Simulation summary

FeAl6 (001) (No. 63) (terminated by half a plane of Al, with FeAl2 beneath) was studied in DFT (r2SCAN), where its electron work function equals 4.39 eV. Substitutional B on the Si site complexed with substitutional B on the Si site (B_Si–B_Si) in hafnium silicate (No. 141) was studied in hybrid DFT (HSE06) (remark: the host may rearrange around B_Si–B_Si(0)), where its metastable ε(0/−1) − E_v equals 1.74 eV and its metastable E_c − ε(0/−1) equals 5.50 eV. Within DFT (r2SCAN), potassium scandium molybdate (0001) (No. 164) (terminated by half a plane of KO2, with Mo beneath) is found to have an outward relaxation of surface O atoms relative to the slab center of -0.02 Å and an outward relaxation of surface K atoms relative to the slab center of -0.10 Å. Within hybrid DFT (HSE06), the (100) surface of SrNi2V2O8 (I41cd) (ending in V over O, from the bulk band edges) is found to have an electron affinity (EA) of 3.49 eV. Substitutional I on the Te site (I_Te) in pyrite-type magnesium ditelluride (No. 205) was studied in hybrid DFT (HSE06), where its ε(+1/0) − E_v equals 0.51 eV, its E_c − ε(+1/0) equals 1.31 eV, its ε(0/−1) − E_v equals 1.09 eV and its E_c − ε(0/−1) equals 0.73 eV. Substitutional N on the O site (N_O) in LaV3O9 (No. 11) (4f site at (0.39, 0.59, 0.56)) was studied in r2SCAN with HSE06 band edges (remark: further charges may be stable), where its no. of unpaired electrons for defect charge +3 equals 0.00, its no. of unpaired electrons for defect charge +2 equals 1, its no. of unpaired electrons for defect charge +1 equals 0.00 and its no. of unpaired electrons for defect charge -1 equals 0.00. Ba2SrZn2Ga2 (No. 166) was studied in r2SCAN+rVV10, where its exfoliation energy normalised by in-plane area equals 32.0 meV Å⁻², its energy cost per atom of exfoliating a layer equals 83 meV atom⁻¹, its monolayer DOS at E_F equals 0.47 per eV per atom, its work function W of the 2D sheet equals 2.55 eV and its monolayer thickness between outermost atomic centers equals 8.45 Å. A Te vacancy (V_Te) in CdZnTe2 (No. 8) (2a site at x = 0.44, y = 0, z = 0.79, growth conditions giving the lowest defect formation energy) was studied in r2SCAN+rVV10 with HSE06 band edges, where its ΔH_f (E_F = E_VBM + E_g/2) equals 1.47 eV. Substitutional Ti on the Si site (Ti_Si) in γ-silicon nitride (site 8a: 0.12 0.12 0.12) was studied in r2SCAN with HSE06 band edges, where its E_ZPL (hole capture, initial charge -1) equals 4.32 eV, its Franck–Condon shift for hole capture at charge -1 equals 0.72 eV, its mean phonon energy of the q → q + 1 hole-capture transition with q = -1 equals 109 meV, its lower-bound estimate of the Huang–Rhys parameter S for hole trapping in charge state -1 equals 6.6, its classical NMP hole-capture barrier (initial charge state -1) equals 4.50 eV and its luminescence band maximum for radiative capture of a hole by the defect with charge -1 equals 3.60 eV. A Li vacancy (V_Li) in LiMg2RuH7 (No. 194) was studied in r2SCAN with HSE06 band edges, where its ε(+3/−1) − E_v equals 1.91 eV and its E_c − ε(+3/−1) equals 2.64 eV. The N–P exchange defect in α-triphosphorus pentanitride (No. 15) (charge: 0) was studied in DFT (r2SCAN) (remark: ends as another defect, in which an exchanged atom lies far from the site that it was given), where its close anti-site pair energy equals 7.48 eV. The (001) surface of Y5Ge4 (Cmce) (ending in 2 Y over Ge) was studied in DFT (r2SCAN), where its scalar surface stress ½ Tr f (positive if tensile) equals 0.2 N/m. The (10-10) surface of ZrNiAl (P-62m) (ending in Zr over Ni) was studied in DFT (r2SCAN), where its E_surf equals 2.30 J/m^2. An O vacancy (V_O) in scandium selenite (No. 176) (12i site at (0.17, 0.75, 0.58), under the growth conditions most favorable for the defect) was studied in r2SCAN with HSE06 band edges (remark: further charges may be stable), where its ΔH_f (E_F = E_VBM + E_g/2) equals 1.58 eV. palmierite-type strontium orthovanadate (0001) (Sr-terminated, with 3 O beneath, from the bulk band edges) was studied in DFT (r2SCAN), where its electron affinity (EA) equals 0.59 eV. A random substitutional alloy of GeSe0.104S0.896 (No. 62) was studied in r2SCAN+rVV10, where its ΔE_f equals -0.27 eV per atom.